Computed values

The La-F pair (La(Hf)–F(O)) in ferroelectric orthorhombic HfO₂ (charge +1, spin 1/2, on the O site with 3 Hf at a mean 2.10 Å, about C1 symmetry, nucleus: O with 1 O at 2.07 Å and 4 Hf at 2.19 to 2.33 Å, 2.07 Å from the atom with the most spin) was studied in r²SCAN on HSE06 geometries (remark: a lower, rearranged state exists; the electron may be partly the host's own), where its quadrupole coupling eQVzz/h of ¹⁷O equals -5.90 MHz and its net spin on the atom (in its Voronoi cell) equals 0.382 electrons. Within r²SCAN on HSE06 geometries, Hf on Zr's site next to Mg on Zr's site in monoclinic ZrO2 (P21/c) (charge -1, spin 1/2, about C1 symmetry, nucleus: O with 3 Zr at 2.03 to 2.18 Å, 2.87 Å from the atom with the most spin) (remark: this charge is never the stable one) is found to have a quadrupole coupling eQVzz/h of ¹⁷O of -1.06 MHz and a net spin on the atom (in its Voronoi cell) of 0.039 electrons. The W-Ga pair (W(Hf)–Ga(Hf)) in hafnium zirconium oxide (HfZrO₄) (Pc) (polar orthorhombic phase, Hf and Zr in alternate (001) planes, charge -2, spin 3/2, about C1 symmetry, nucleus: O with 1 Zr at 2.11 Å, 1 Hf at 2.12 Å and 1 W at 2.12 Å, 2.12 Å from the atom with the most spin) was studied in HSE06 (remark: the sign means little, as η is near 1), where its quadrupole coupling eQVzz/h of ¹⁷O equals 2.14 MHz and its field-gradient asymmetry η equals 0.97. The Li-Al pair (Liᵢ–Al(Si)) in quartz (SiO₂) (P3₂21) (charge -1, spin 1/2, about C1 symmetry, nucleus: O with 2 Si at 1.60 to 1.67 Å, 1.67 Å from the atom with the most spin) was studied in r²SCAN on HSE06 geometries (remark: this charge is never the stable one), where its quadrupole coupling eQVzz/h of ¹⁷O equals -4.68 MHz and its net spin on the atom (in its Voronoi cell) equals 0.112 electrons. Within r²SCAN on HSE06 geometries, C on O's site next to Sn on Ga's site in beta-Ga2O3 (C2/m) (charge 0, spin 1/2, on the Ga site with 6 O at a mean 2.00 Å and the O site with 3 Ga at a mean 1.87 Å, about Cs symmetry, nucleus: O with 3 Ga at 1.84 to 1.97 Å, 2.95 Å from the atom with the most spin) (remark: this charge is never the stable one) is found to have a quadrupole coupling eQVzz/h of ¹⁷O of 6.40 MHz and a net spin on the atom (in its Voronoi cell) of 0.036 electrons. Zn on Al's site next to Zn on Al's site in α-Al2O3 (R-3c) (charge 0, spin 1, about Ci symmetry, nucleus: O with 3 Al at 1.85 to 1.93 Å and 1 Zn at 2.10 Å, 2.51 Å from the atom with the most spin, mean of 2 alike) was studied in r²SCAN on HSE06 geometries (remark: HSE06, which gave the structure, may spread the hole too far), where its quadrupole coupling eQVzz/h of ¹⁷O equals 2.39 MHz and its net spin on the atom (in its Voronoi cell) equals 0.089 electrons. The vacancy-Al pair (V(O)–Al(Si)) in hafnon (HfSiO₄) (charge 0, spin 1/2, about Cs symmetry, nucleus: O with 1 Al at 1.72 Å and 2 Hf at 2.11 to 2.13 Å, 1.72 Å from the atom with the most spin) was studied in r²SCAN on HSE06 geometries (remark: the sign means little, as η is near 1), where its quadrupole coupling eQVzz/h of ¹⁷O equals -2.43 MHz.